DFT results

crystal & case & functional & remark & result \\
\hline
the gas-phase reaction Bi(NEtMe)3 + H2O → Bi(NEtMe)2(OH) + HNEtMe & - & ωB97M(2)//PBE0-D3(BJ) & not checked against measurements; the barrier from the reactants' complex may be much higher & ΔH^‡ at 298 K for one step, referenced to isolated reactants 3.7 kJ mol⁻¹ \\
gas-phase addition Nb((CH3)3CN)(N(CH3)2)3 + H2 → NbH((CH3)3CNH)(N(CH3)2)3 & - & PW6B95-D3(BJ)//ωB97X-D3(BJ) & not checked against measurements & enthalpic barrier at 298 K from infinitely separated reactants along the singlet reaction path 131.8 kJ mol⁻¹ \\
gas-phase reaction SbH2(NH2) → SbH + NH3 & - & CCSD(T)//PBE0-D3(BJ) & not checked against measurements; the products need a change of spin & enthalpy of activation, ΔH‡, at T = 298 K for one step 186.8 kJ mol⁻¹ \\
gas-phase silylation WH2Cp2 + SiH4 → WH(SiH3)Cp2 + H2 & - & PBE0-D3(BJ)//ωB97X-D3(BJ) & not checked against measurements & enthalpic barrier at 298 K from infinitely separated reactants along the singlet reaction path 180.9 kJ mol⁻¹ \\
gas-phase reaction SnCl3(NHMe) → SnHCl3 + HN=CH2 & - & ωB97M(2)//PBE0-D3(BJ) & not checked against measurements & enthalpy of activation, ΔH‡, at T = 298 K for one step 259.2 kJ mol⁻¹ \\
the gas-phase reaction Al(iPr-amd)(CH3)2 → Al(CH3)3 + CH3CH(CH3)NCNCH(CH3)CH3 & iPr-amd: N,N'-diisopropylacetamidinate & optB88-vdW//PBE0-D3(BJ) & the same calculation in ωB97M-V missed its lab check on main-group barriers; the saddle lies below the separated products; a bond opens before this saddle, over an unknown barrier & ΔH‡ at 298 K for one step 222.4 kJ mol⁻¹ \\
gas-phase reaction TaF4(NHMe) → TaHF4 + HN=CH2 & - & ωB97M(2)//PBE0-D3(BJ) & not checked against measurements; the saddle lies below the separated products & enthalpy of activation, ΔH‡, at T = 298 K for one step 198.1 kJ mol⁻¹ \\
gas-phase reaction SbMe3 + H2O → SbMe2(OH) + CH4 & - & ωB97M-V//PBE0-D3(BJ) & not checked against measurements; the barrier from the reactants' complex may be much higher & ΔH^‡ at 298 K for one step, referenced to isolated reactants 175.7 kJ mol⁻¹; ΔG‡ (298 K, 1 bar), one step, relative to separated reactants 218 kJ mol⁻¹; ΔG‡ (500 K, 1 bar), one step, relative to separated reactants 247 kJ mol⁻¹; ΔG‡ (700 K, 1 bar), one step, relative to separated reactants 276 kJ mol⁻¹ \\
the gas-phase silylation MoH2Cp2 + SiH4 → MoH2(SiH3)Cp + CpH & - & PW6B95-D3(BJ)//ωB97X-D3(BJ) & not checked against measurements; the saddle lies below the separated products; part of the path wasn't followed, so the barrier may be higher & enthalpic barrier at 298 K from infinitely separated reactants along the singlet reaction path 170.0 kJ mol⁻¹ \\
the gas-phase reaction Al(N(CH3)2)Br2 → AlHBr2 + CH3NCH2 & - & PBE0-D3(BJ) & the same calculation in ωB97M-V missed its lab check on main-group barriers; the saddle lies below the separated products & ΔH‡ at 298 K for one step 158.8 kJ mol⁻¹; Eyring activation entropy at 298 K and 1 bar (single step) 5 J/(mol K) \\
the gas-phase protolysis WF6 + (CH3)2NNH2 → W(CH3N(CH3)NH)F5 + HF & - & ωB97M-V//ωB97X-D3(BJ) & this method missed its lab check on activation energies & enthalpic barrier at 298 K from infinitely separated reactants along the singlet reaction path 63.5 kJ mol⁻¹ \\
the gas-phase reaction ZnHF → Zn + HF & - & r2SCAN-D4//PBE0-D3(BJ) & not checked against measurements & enthalpy of activation, ΔH‡, at T = 298 K for one step 266.0 kJ mol⁻¹ \\